compound  space group  case  theory  remark  result
Nb3AsP2  #5  -1.6% biaxial strain parallel to (001)  PBEsol  -  E_strained − E_unstrained 12.61 meV/atom; average of the two in-plane principal stresses (tension taken as positive) -7.707 GPa
CsRbI2  P-3m1  on the lattice of CsRbBr2  PBE  -  softest optical mode frequency at q = 0 (negative if unstable) 59.42 cm⁻¹
Ga13Co4P4  #216  -  PBE  -  largest local magnetic moment (spin contribution) 0.000 μ_B
HgLiB2C2  #164  -  r2SCAN  -  average DOS within approximately ±0.2 eV of the Fermi level 0.224 states/eV per atom
VZrSiGe  #25  (001) plane strained biaxially by +2.4%, remaining dimensions unchanged  rSCAN  -  average DOS within approximately ±0.2 eV of the Fermi level 0.822 states/eV per atom
ZrHf3O8  #38  uniaxially strained by +3% along [001], zero transverse strain  PBEsol  -  E_strained − E_unstrained 8.525 meV/atom; uniaxial stress σ (positive in tension) 8.385 GPa
In2NiO4  #5  -  PBE+U  -  formation energy per atom -1.67 eV atom⁻¹
SrLa  Cmmm  on the lattice of SrEu  PBEsol  doubtful  average DOS within approximately ±0.4 eV of the Fermi level 1.829 states/eV per atom
Al3P2As  #44  at the lattice parameters of Ga3P2As  HSE06@PBE  -  calculated lowest direct band-gap energy E_dir 2.245 eV
AsP  -  two-dimensional structure, biaxial strain ε_∥ = -1.5%  PBEsol  -  VBM depth below vacuum 4.34 eV
Al4Ni3Co  #146  -  PBE  -  average volume per atom 12.4 Å^3/atom
In5AlP6  #8  at the lattice parameters of AlGa5P6  HSE06@PBE  -  calculated lowest direct band-gap energy E_dir 2.412 eV